DFT results

According to r²SCAN, a vanadium-on-zirconium substitution in Al3PdZr2 (space group R-3m) (substitution level 1/8) has a ΔE_sub of 0.64 eV.